{"formula": "BaMo6S8", "sg": "R-3", "xc": "GGA-PBEsol", "shear elastic modulus [GPa]": 31, "Young modulus [GPa]": 80}
{"formula": "KHS3", "sg": "P2_1, #4", "xc": "r2SCAN+rVV10", "density [g/cc]": 2.05, "decomposition energy ΔEd (compound minus competing phases) [meV/atom]": 26, "E_coh [eV atom⁻¹]": 3.03}